[DFT (r2SCAN)] Rh2ZnSn (Fm-3m): DOS(E_F) (with SOC) = 0.52 per eV per atom
[DFT (r2SCAN)] Y3RuPt2In2Sn (Amm2): DOS(E_F) (with SOC) = 0.57 per eV per atom
[DFT (r2SCAN)] Ca3PtSn5 (P-62m): DOS(E_F) (with SOC) = 0.37 per eV per atom
[DFT (r2SCAN)] Sc6SbAs2P3 (C2/m): DOS(E_F) (with SOC) = 0.13 per eV per atom